DFT results

DFT (r2SCAN) predicts that Hf on Si's site next to interstitial Na in alpha-quartz SiO2 (space group P3221) (charge +1, atom: Na with 6 O at 2.23 to 2.48 Å and 2 Si at 2.81 to 2.87 Å, part of the defect) has a Na Bader charge q (ground state) of 0.88 e.
DFT (r2SCAN) gives vacancy-mediated migration of sodium in orthorhombic dimolybdenum carbide (space group Pbcn) (on the Mo site, paired with a V_Mo, axes a < c < b) a Bader charge on Na in the most stable configuration of 0.79 e, a magnetic moment of Na in the lowest-energy state of 0 Bohr magnetons, a ΔV_rel (ground state) of -3.3 Å^3, a shortest Na–C interatomic distance in the most stable configuration of 2.48 Å and a shortest Na–Mo interatomic distance in the most stable configuration of 2.70 Å.
DFT (r2SCAN) predicts that vacancy-mediated migration of sodium in cubic niobium (space group Im-3m) (replacing niobium, with a niobium-site vacancy as its partner) has a Bader charge on Na in the most stable configuration of 0.70 e, a magnetic moment of Na in the lowest-energy state of 0 Bohr magnetons, a ΔV_rel (ground state) of -3.1 Å^3 and a shortest Na–Nb interatomic distance in the most stable configuration of 2.91 Å.